{"formula": "Zn4PdHf", "sg": "#123", "case": "neutral vacancy on the zinc sublattice (13-fold site), periodic cell with 24 atoms", "xc": "WC", "mean density of states in a window of roughly ±0.4 eV centred on EF [states/eV per atom]": 0.504}
{"formula": "InTa3", "sg": "#123", "xc": "GGA-PBEsol", "volume [Å³ per atom]": 18}
{"formula": "GaIn3N4", "sg": "#166", "xc": "HSE", "theoretical max. energy gap near EF [eV]": 1.336, "theoretical E_LUMO − E_HOMO [eV]": 1.336}
{"formula": "ZrPd6Si4", "sg": "P-6m2", "case": "Pt substituting for Pd (11-fold site), 1 in 36", "xc": "HSE", "energy of substitution [eV]": -0.2}
{"formula": "Tl2LaP2S7", "sg": "#12", "xc": "EV93", "theoretical max. energy gap near EF [eV]": 2.449, "theoretical E_LUMO − E_HOMO [eV]": 2.449}
{"formula": "In2Au4Sb", "sg": "#11", "xc": "rev-vdW-DF2", "mean density of states in a window of roughly ±0.4 eV centred on EF [states/eV per atom]": 0.400}
{"formula": "CdPb2SeTe2", "sg": "#156", "case": "(11-20) slab, film 8.7 angstroms in thickness", "xc": "HSE", "theoretical E_gap [eV]": 1.5}
{"formula": "CrF5", "sg": "C2/c", "case": "neutral F vacancy (site 3 of 3), 36-atom cell, Cr-rich", "xc": "rVV10", "formation enthalpy [eV]": -1.5}
{"formula": "FeLa2LiO6", "sg": "#148", "case": "zirconium at the lanthanum position, 1-in-8 replacement", "xc": "HSE", "remark": "not the ground state; doubtful", "theoretical max. energy gap near EF [eV]": 2.042}
{"formula": "Y2CoAg", "sg": "P4/mmm", "case": "(110) surface, 7.1 Å film", "xc": "HSE", "remark": "doubtful", "electron work function [eV]": 3.1}
{"formula": "PtLa8Ge5", "sg": "#82", "case": "neutral vacancy on the lanthanum sublattice (9-fold site), 28-atom cell, μi = μi(pure element)", "xc": "HSE", "remark": "doubtful: it includes the strain energy of another functional's geometry", "formation enthalpy [eV]": 3.3}
{"formula": "Ru2EuAs2", "case": "(101) film, thickness of about 8 Å, with substitution of the outermost As by Sb", "xc": "PBEsol+U", "magnetic moment [Bohr magnetons per atom]": 1.4}
{"formula": "RuNiCaGe2", "sg": "#119", "case": "molybdenum at the ruthenium position, 1-in-5 replacement", "xc": "r²SCAN", "mean density of states in a window of roughly ±0.4 eV centred on EF [states/eV per atom]": 0.418}
{"formula": "RhZrAs", "sg": "#216", "case": "(110) slab, film 4.3 angstroms in thickness", "xc": "LDA", "CBM depth below vacuum [eV]": 3.9}
{"formula": "FeLiRb2F6", "sg": "#225", "case": "tin at the iron position, 1-in-4 replacement", "xc": "GGA-PBEsol", "remark": "doubtful: two programs disagree under PBEsol", "energy of substitution [eV]": -0.9}
{"formula": "ZnMgCd6S8", "sg": "#6", "xc": "r²SCAN", "conduction-band effective mass [m0]": 0.18}
{"formula": "AuPtCaSr", "sg": "#216", "case": "(110) slab, film 10.2 angstroms in thickness", "xc": "LDA", "remark": "doubtful: it includes the strain energy of another functional's geometry", "γ_surf [J m-2]": 0.7}
{"formula": "TiO2", "sg": "P63/mmc", "xc": "SevenNet-l3i5+D3(BJ) (machine-learned potential)", "E_f [eV atom⁻¹]": -2.9, "experiment": "TiO2 (orthorhombic): formation enthalpy = -912 kJ/mol (293 K)"}
{"formula": "AlCr3Nb2", "sg": "#166", "case": "tin at the aluminum position, 1-in-4 replacement", "xc": "LDA", "mean density of states in a window of roughly ±0.4 eV centred on EF [states/eV per atom]": 0.698}
{"formula": "Zn2PtY3", "sg": "#164", "case": "neutral hydrogen in an interstitial position, periodic cell with 36 atoms", "xc": "r²SCAN", "max. displacement of host atoms [angstrom]": 0.121}
{"formula": "Al8Cu3Ru", "sg": "#221", "xc": "GGA-PBEsol", "mean density of states in a window of roughly ±0.4 eV centred on EF [states/eV per atom]": 0.388}
{"formula": "Al7Ni", "sg": "#225", "case": "neutral vacancy on the aluminum sublattice (next to 10 Al and 2 Ni), 64-atom cell, Al-rich growth conditions", "xc": "r²SCAN", "formation enthalpy [eV]": 0.9}
{"formula": "CsAu2F7", "sg": "C2/c", "xc": "GGA-PBEsol", "theoretical E_gap [eV]": 2.0}
{"formula": "NiCo2Rh", "sg": "#99", "xc": "SevenNet-l3i5 (machine-learned potential)", "bulk elastic modulus [GPa]": 220}